Simulation summary

α-alumina (space group R-3c), Ca_Al, charge +2, spin 3/2, about C3 symmetry, nucleus: Al with 6 O at 1.80 to 2.13 Å, 2.13 Å from the atom with the most spin, mean of 3 alike by PBEsol on HSE06 geometries (remark: the ground state is unsure) -> ²⁷Al CQ -6.55 MHz, local spin population from Voronoi analysis -0.002 electrons
wurtzite aluminum nitride (space group P63mc), Zr_Al–Vac_Al complex, charge +1, spin 3/2, about Cs symmetry, nucleus: Al with 4 N at 1.85 to 1.89 Å, 3.83 Å from the atom with the most spin, mean of 2 alike by HSE (remark: the ground state is unsure) -> ²⁷Al CQ -6.07 MHz, η 0.38, local spin population from Voronoi analysis 0.000 electrons, s contribution to the site's PAW-sphere spin magnetisation -0.003 electrons, p-orbital spin population in the atom's PAW sphere -0.004 electrons, d contribution to the site's PAW-sphere spin magnetisation 0.004 electrons